{"compound": "Hf-Nb-Rh compound Hf2NbRh5", "space_group": "Pbam", "method": "r2SCAN", "field gradient Vzz (Hf) [×10²¹ V/m²]": -3.35, "field gradient's asymmetry (Hf)": 0.40, "quadrupole coupling size (Hf) [MHz]": 273, "highest NQR line (Hf) [MHz]": 57.6, "field gradient Vzz (Nb) [×10²¹ V/m²]": 5.31, "field gradient's asymmetry (Nb)": 0.60}
{"compound": "stannite Cu2HgSnS4", "method": "r2SCAN", "field gradient Vzz (S) [×10²¹ V/m²]": 9.24, "field gradient's asymmetry (S)": 0.64, "quadrupole coupling size (S) [MHz]": 15.5, "highest NQR line (S) [MHz]": 8.28}